Task: estimate the r2SCAN+rVV10 with HSE06 band edges result for the point defect Ba_{Ge} in ordered GeSe0.25S0.75 (P-1) (an ordered alloy, on the 2i site with 3 S neighbours at a mean 2.44 Å, in the growth that favours it most, with chemical potentials relative to the elements of -5.01 eV for Ba and 0 eV for Ge) (remark: not checked against measurements).
Answer: energy of formation for net charge 0 with the electron chemical potential at the VBM 1.04 eV and ΔH_f (E_F = E_VBM + E_g/2) 1.04 eV

Q: What does r2SCAN with HSE06 band edges give for the point defect Ta_{Al} in ordered AlSb0.125As0.875 (F-43m) (an ordered alloy, on the 16e site with 4 As neighbours at a mean 2.48 Å, in the growth that favours it most, with chemical potentials relative to the elements of -0.38 eV for Ta and -0.37 eV for Al) (remark: the defect may not keep this charge in a larger cell; not checked against measurements)?
A: The energy of formation for net charge -1 with the electron chemical potential at the VBM is 4.69 eV.

Q: What does r2SCAN+rVV10 with HSE06 band edges give for the point defect Mo_{i} in α-Bi2Se3 (in the growth that favours it most, with chemical potentials relative to the elements of -0.8 eV for Mo) (remark: a lower state may be missing; not checked against measurements)?
A: The energy of formation for net charge +4 with the electron chemical potential at the VBM is 0.35 eV, the energy of formation for net charge +3 with the electron chemical potential at the VBM is 0.15 eV and the ΔH_f (E_F = E_VBM + E_g/2) is 1.37 eV.

Task: estimate the r2SCAN with HSE06 band edges result for Ir on Mg's site in MgAl2O4 spinel (Fd-3m) (in the growth that favours it most, with chemical potentials relative to the elements of 0 eV for Ir and -4.82 eV for Mg) (remark: an unsure finite-size correction; not checked against measurements).
Answer: energy of formation for net charge +4 with the electron chemical potential at the VBM -2.05 eV, energy of formation for net charge +3 with the electron chemical potential at the VBM -2.46 eV and energy of formation for net charge -3 with the electron chemical potential at the VBM 21.98 eV